1. gaseous tetrakis(trifluorophosphine)nickel (Ni(PF3)4), P atom (bonded to 3 F and Ni; one of 4 alike), isolated molecule: r²SCAN ΔSCF on r²SCAN+rVV10 geometries (remark: its lab check passed, but lacked some of these elements) P 2p3/2 binding energy (referenced to the vacuum level, calibrated to one measured line) 141.14 eV, P 2p3/2 binding energy shift relative to P bonded to 3 H in gas-phase PH3 4.10 eV, initial-state contribution to the P 2p3/2 core-level shift relative to P bonded to 3 H in gas-phase PH3 4.73 eV, screening term in ΔE_B(P 2p3/2) relative to P bound to 3 H in PH3(g) -0.63 eV
2. hydroxylated α-Al2O3(0001), with 15.3 bridging OH per nm², P atom (bonded to 5 F, and to O of the surface) of intact adsorbed PF5, coverage 0.73 per nm²: HSE06 ΔSCF on r²SCAN+rVV10 geometries (remark: its lab check passed, but had no case like this; at best metastable, as a reacted form is lower; a bond of the surface opens) phosphorus 2p3/2 ionisation energy referred to the adsorbate-free surface's vacuum level after calibration against a single measured line 140.88 eV
3. clean InP(110), surface P atom (bonded to H and 3 In; 0.4 Å below the adsorbate-free surface's top heavy atom) beside reacted HCl (split into Cl (on In) and H (on P)), coverage 0.68 per nm²: HSE06 ΔSCF on r²SCAN+rVV10 geometries (remark: its lab check passed, but had no case like this; other products may be lower) phosphorus 2p3/2 ionisation energy referred to the adsorbate-free surface's vacuum level after calibration against a single measured line 134.23 eV, P 2p3/2 chemical shift referenced to the substrate's own P 2p3/2 line 0.89 eV
4. hydroxylated monoclinic HfO2(-111), with 2.3 terminal OH and 2.3 bridging OH per nm², P atom (bonded to 3 O and C) of intact adsorbed BuPO3H2, coverage 0.76 per nm²: r²SCAN ΔSCF on r²SCAN+rVV10 geometries (remark: its lab check passed, but had no case like this; at best metastable, as a reacted form is lower) phosphorus 2p3/2 ionisation energy referred to the adsorbate-free surface's vacuum level after calibration against a single measured line 138.53 eV
5. Ir(111)-(2×2) with 0.25 ML of O in fcc sites, P atom (bonded to 3 H, and to Ir of the surface) of intact adsorbed PH3, coverage 0.98 per nm²: r²SCAN ΔSCF on r²SCAN+rVV10 geometries (remark: its lab check passed, but had no case like this; at best metastable, as a reacted form is lower) P 2p3/2 core-electron binding energy (CEBE) from E_F on a scale anchored to one measured line 130.67 eV
6. adsorbate-free Si(100) with buckled Si-Si dimers in a p(2×2) arrangement, P atom (bonded to 2 Si of the surface) of reacted PCl3 (split into P (on Si) and 3 × Cl (on Si)), coverage 0.85 per nm²: r²SCAN ΔSCF on r²SCAN+rVV10 geometries (remark: its lab check passed, but had no case like this; other products may be lower) phosphorus 2p3/2 ionisation energy referred to the adsorbate-free surface's vacuum level after calibration against a single measured line 133.04 eV
7. α-cristobalite SiO2(101) surface with 4.9 single silanol groups per nm², P atom (in F4P; bonded to 4 F, and to O of the surface) of reacted PF5 (split into F4HOP (with OH from the slab, with no bond to the surface) and F (on Si)), coverage 0.61 per nm²: r²SCAN ΔSCF on r²SCAN+rVV10 geometries (remark: its lab check passed, but had no case like this; other products may be lower) phosphorus 2p3/2 ionisation energy referred to the adsorbate-free surface's vacuum level after calibration against a single measured line 142.51 eV